Computed values

An atomically thin sheet of CdPSe$_2$S (C2/m) (layer count 1) was studied in HSE06+BSE, where its ground-state direct-exciton binding energy equals 0.650 eV.
Within GGA-PBEsol, the (100) surface of AgAlO2 (Pna21) (13.4 Å film) is found to have a computed minimum direct energy gap of 0.924 eV.
Within r²SCAN, the (001) VPd$_2$NiGe$_2$ surface (P2$_1$/m) (t$_{film}$ = 21.6 Å) (remark: doubtful) is found to have a DOS near E$_F$ (about ±0.2 eV) of 0.488 states/eV per atom, a spin polarization near E$_F$ of 8.23 % and a largest local magnetic moment (spin contribution) of 2.274 μB.
Within r2SCANh, a neutral vacancy on the oxygen sublattice (site 1 of 3) in Ni$_3$Se$_4$O$_{10}$Cl$_2$ (C2/m) (38-atom host supercell) (remark: not the ground state) is found to have a computed largest spacing between adjacent energy levels near the Fermi level of 2.518 eV, a computed HOMO-LUMO energy gap ΔE$_{HL}$ of 2.518 eV, a M$_{tot}$ per cell of 12 μB and a largest local magnetic moment (spin contribution) of 1.725 μB.
Within HSE, neutral antisite gallium on the platinum sublattice (site 3 of 4) in Hf$_2$Pt$_9$Ga (P4/mmm) (vs. pure elements, 24 atoms/cell) (remark: doubtful: it includes the strain energy of another functional's geometry) is found to have a defect formation energy of 1.25 eV.
Ga substituting for Zn (3-fold site) in Sr2PdZn5 (P21/m) (1 in 20) was studied in GGA-PBEsol, where its DOS near E$_F$ (about ±0.4 eV) equals 0.477 states/eV per atom.
Within r²SCAN, the (110) surface of MnFe2PdNi2 (P4mm) (7.4 Å film) is found to have a magnetization M of 1.98 Bohr magnetons per atom.
P substituting for S (site 1 of 2) in Pb5S3Se2 (C2/m) (1 in 9) was studied in PET-OMat-S (machine-learned potential), where its ΔE$_{sub}$ equals 1.54 eV.
Neutral antisite yttrium on the indium sublattice (site 1 of 2) in KYIn$_2$I$_6$ (R3) (vs. pure elements, 30 atoms/cell) was studied in HSE, where its defect formation energy equals -0.05 eV.
Zr4N4At3I (Fmm2) was studied in HSE06+D3, where its mean atomic volume equals 25.3 Å³ per atom.
the (100) V$_7$Ru surface (I4/mmm) (t$_{film}$ = 10.5 Å) was studied in r²SCAN, where its workfunction equals 4.79 eV.
Within SCAN, yttrium on the indium site (11-fold site) in Pt$_2$In$_3$ (P-3m1) (1 of 18 replaced) (remark: doubtful: it includes the strain energy of another functional's geometry) is found to have a ΔE$_{sub}$ of -1.68 eV.
CuAu$_3$Ag$_6$ (C2) was studied in MACE-MPA-0 (machine-learned potential), where its G$_{VRH}$ equals 25.77 GPa, its modulus of elasticity (Hill average) equals 71.07 GPa, its highest Gamma-point phonon wavenumber of the calculated cell equals 156.8 cm⁻¹, its mixing enthalpy with respect to Immm Au$_2$Ag$_3$ and Immm Cu$_2$Ag$_3$ equals 2.511 meV/atom, its Poisson's ratio from the Hill-averaged bulk and shear moduli equals 0.379 and its longitudinal wave velocity of the polycrystalline aggregate equals 3.267 km/s.
Within GGA-PBEsol, CaZnGa$_3$ (I-4m2) is found to have a DOS near E$_F$ (about ±0.2 eV) of 0.199 states/eV per atom, a G$_{VRH}$ of 39.09 GPa, a modulus of elasticity (Hill average) of 97.31 GPa, a c$_{11}$ of 103.3 GPa, a c$_{12}$ of 38.64 GPa and a c$_{13}$ of 36.66 GPa.
Within r²SCAN, the (110) FrRbMnF$_6$ surface (F-43m) (t$_{film}$ = 9.4 Å) is found to have an IP of 7.71 eV.
Within HSE, palladium on the silicon site in Zr$_2$Si (dizirconium silicide) (I4/mcm) (1 of 8 replaced) is found to have a ΔE$_{sub}$ of 1.61 eV.
BiSb$_3$S$_6$ (P2$_1$/m) was studied in MS0, where its computed bandgap energy equals 0.85 eV.
Within r²SCAN, KTlCdSnTe$_4$ (I222) is found to have a mean atomic volume of 34.4 Å³ per atom.
The (100) surface of Ge (P43212) (14.8 Å film, hydrogen-capped) was studied in HSE, where its IP equals 5.15 eV.
A (100) film of CuBiO3 (about 10 Å thick (on the ordered crystal's own axes), with P for the outermost Bi) was studied in GGA-PBEsol, where its magnetization M equals 0.03 Bohr magnetons per atom.
Within HSE, Sr$_2$ZnNAs (P2$_1$/m) is found to have a smallest interatomic separation of 1.918 Å.
Within MACE-MPA-0 (machine-learned potential), LaLuO3 (R-3) is found to have a heat of formation of -3.68 eV/atom.
Within HSE, tantalum on the gallium site in chalcopyrite copper thiogallate (1 of 8 replaced) (remark: doubtful: it includes the strain energy of another functional's geometry) is found to have a ΔE$_{sub}$ of 1.43 eV.
A neutral vacancy on the oxygen sublattice (4-fold site) in ordered Ba$_{0.5}$Sr$_{0.5}$Al$_2$O$_4$ (P-31m) (vs. pure elements, 42 atoms/cell) was studied in rev-vdW-DF2 (remark: doubtful: it includes the strain energy of another functional's geometry), where its defect formation energy equals 6.47 eV.
Within GGA-PBEsol, Ca2Ni3GaSi4 (C222) (remark: doubtful: it relaxed to a cell whose proportions differ from the given one's by over 8%) is found to have a DOS near E$_F$ (about ±0.4 eV) of 0.399 states/eV per atom.
Within TM, silver on the nickel site in MgNi$_2$ (Fd-3m) (1 of 16 replaced) is found to have a DOS near E$_F$ (about ±0.4 eV) of 0.903 states/eV per atom.
A neutral C interstitial in Ba3Sc2BiO9 (P-3m1) (30-atom cell, from the pure elements) was studied in r²SCAN, where its defect formation energy equals -2.46 eV.
Cr substituting for Sn in Cu2HgSnTe4 (I-42m) (1 in 4) was studied in HSE (remark: doubtful: the moment doesn't fit the electron count, so bands are partly filled on this k-mesh), where its computed HOMO-LUMO energy gap ΔE$_{HL}$ equals 0.000 eV, its M$_{tot}$ per cell equals 2.25 μB and its largest local magnetic moment (spin contribution) equals 3.510 μB.
Ti2TaAl9 (C2/m) was studied in PET-MAD-S 1.6 (machine-learned potential), where its mean atomic volume equals 15.6 Å³ per atom.
Within r²SCAN, RbZnP (P6$_3$/mmc) is found to have a heat of formation of -0.55 eV/atom.
Within GGA-PBEsol, a (110)-oriented slab of PtAl (~9 Å thick, outermost Al replaced by In) is found to have a mean nearest-neighbour (NN) spacing of 2.583 Å, a thickness d from the bottommost to the topmost atom of 7.409 Å and a substituent–host NN distance in the slab of 2.724 Å.
Within r2SCAN+SOC, the (110) surface of NbIr8 (I4/mmm) (5.8 Å film) is found to have a DOS near E$_F$ (about ±0.2 eV) of 1.021 states/eV per atom.